Calculations on lanthanum cobalt antimonide (LaCo$_2$Sb$_2$) (I4/mmm) with r2SCAN meta-GGA yield a density of states at the Fermi energy including spin-orbit interaction of 0.42 per eV per atom.
With r2SCAN+rVV10 shifted to the HSE06 gap, we obtain for thallium oxide (Tl$_2$O) (R$\bar{3}$m) a n(0) of 3.42, an optical permittivity ε$_{opt}$ of 11.7, a n(589 nm) of 2.95, a Δn (long-wavelength limit) of 0.175, an optical anisotropy Δn (589 nm) of 0.008 and a threshold energy for direct absorption of 1 per micrometer of 1.25 eV.
Calculations on intermetallic MnAu$_8$Ga$_2$ (C2/m) with r2SCAN meta-GGA yield an E$_{form}$ of -0.1 eV per atom.
Calculations on Ba3LaInS6 (R-3c) with HSE06 hybrid DFT yield a computed energy gap of 3.3 eV.
Calculations on CdCsAsO$_4$ (P2$_1$/m) with HSE06 hybrid DFT yield a computed min. direct gap of 4.43 eV and a computed fundamental gap including spin–orbit effects of 4.38 eV.
Calculations on Tl2AgCu2F7 (I4/mmm) with r2SCAN+U yield a 3d orbital population per Cu atom (occupied states) of 9.1, an occupied Cu 3d band centre relative to the VBM of -3.54 eV, a 2p orbital population per F atom (occupied states) of 5.7 and an occupied F 2p band centre relative to the VBM of -3.58 eV.
With r2SCAN+rVV10, we obtain for BiY$_4$Sb$_2$As (P2/m) a volume of 29 Å³ per atom.
With r2SCAN meta-GGA, we obtain for intermetallic Sr$_2$AgGa (P4/mmm) a reflectivity at 450 nm of 52 %, a reflectivity at 550 nm of 58 %, a reflectivity at 633 nm of 58 % and a reflectivity at 650 nm of 55 %.
Calculations on NaGdRe4O16·4H2O (P-4n2) with r2SCAN meta-GGA yield a formation energy relative to the convex hull of 4 meV atom⁻¹, a cohesive energy (E$_{coh}$) of 4.98 eV per atom, a ρ of 4.67 g/cm3 and an E$_{form}$ (SOC) of -1.712 eV per atom.
Calculations on yttrium platinum antimonide (Y$_3$Pt$_{12}$Sb) (P4/mmm) with r2SCAN meta-GGA yield a density of states at the Fermi level of 0.52 per eV per atom.
Calculations on thallium titanium vanadium fluoride (TlTiVF$_6$) (C2/c) with r2SCAN+U yield a volume of 17 Å³ per atom.
With r2SCAN meta-GGA, we obtain for barium copper silicide (BaCu$_2$Si) (P6$_3$/mmc) an E$_{form}$ of -0.3 eV per atom.
With r2SCAN+rVV10, we obtain for Pb$_3$O$_3$HCl (Pmc2$_1$) an E$_{form}$ of -1.3 eV per atom.
With r2SCAN+rVV10, we obtain for Ba$_2$Sb$_4$SiS$_{10}$ (P4$_2$/mbc) an E$_{form}$ of -1.0 eV per atom.
With r2SCAN+rVV10, we obtain for TlAg2SnBr8 (P-1) a conduction-band effective mass at 4° to the b direction of 1.3 m₀ and an effective mass of electrons at an angle of 16° to the normal of the ab plane of 4.1 m₀.
Calculations on C9H12OS5 (P-1) with r2SCAN+rVV10 yield an E$_{form}$ of -0.1 eV per atom.
With r2SCAN meta-GGA, we obtain for Pt6AgIn8 (R-3) a G-modulus of 41.5 GPa, a modulus of elasticity of 112 GPa, a lateral contraction ratio ν of 0.35, a ρ of 12.2 g/cm3, a bulk modulus B of 124 GPa and a universal anisotropy of 0.38.
With r2SCAN meta-GGA, we obtain for lanthanum iron cobalt boride (LaFeCoB$_2$) (I$\bar{4}$m2) a ρ × λ (worst axis) of 26.4 ×10⁻¹⁶ Ω m².
With r2SCAN meta-GGA, we obtain for scandium tantalum boride (ScTa$_2$B$_6$) (P6/mmm) a computed fundamental gap including spin–orbit effects of 0.00 eV.
With r2SCAN meta-GGA, we obtain for intermetallic Fe$_2$Ni$_6$Rh (C2/m) an EFG tensor eigenvalue V$_{zz}$ for Fe of 0.67 ×10²¹ V/m², an asymmetry parameter of the electric field gradient at Fe of 0.15, an EFG tensor eigenvalue V$_{zz}$ for Rh of -2.61 ×10²¹ V/m² and an asymmetry parameter of the electric field gradient at Rh of 0.78.
With r2SCAN meta-GGA, we obtain for TiMoGe (Pnma) a reflectivity at 450 nm of 51 %, a reflectivity at 550 nm of 54 %, a reflectivity at 633 nm of 55 % and a reflectivity at 650 nm of 55 %.
With r2SCAN meta-GGA, we obtain for bismuth gold oxide (Bi$_4$Au$_3$O$_{12}$) (Im$\bar{3}$) a Bi 6s partial density of states at the Fermi level per eV per Bi atom of 0.13, a Bi 6p partial density of states at the Fermi level per eV per Bi atom of 0.034, an Au 5d partial density of states at the Fermi level per eV per Au atom of 0.10 and an O 2p partial density of states at the Fermi level per eV per O atom of 0.14.
With r2SCAN+rVV10 shifted to the HSE06 gap, we obtain for cesium vanadium sulfide (CsVS$_2$) (C2/c) an index of refraction along b at a wavelength of 589 nm of 2.17, an index of refraction for 589 nm light polarized perpendicular to the bc-plane of 2.21 and a n$_c$(589 nm) of 2.89.
Calculations on Fr2TiF5 (Pmmm) with r2SCAN+U shifted to the HSE06 gap yield an index of refraction along a at a wavelength of 589 nm of 1.51, an index of refraction along b at a wavelength of 589 nm of 1.52 and a n$_c$(589 nm) of 1.52.